| formula | space group | functional | volume [Å³/atom] |
|---|---|---|---|
| In1 S1 Se2 Y1 | Cc | SevenNet-0 (machine-learned potential) | 27.1 |
| CaZn7O8 | P3m1 | vdW-DF3-opt2 | 12.6 |
| S3 Sb1 Sc1 | R3c | LDA | 22.2 |
| In3P2As | Imm2 | MS0 | 26.8 |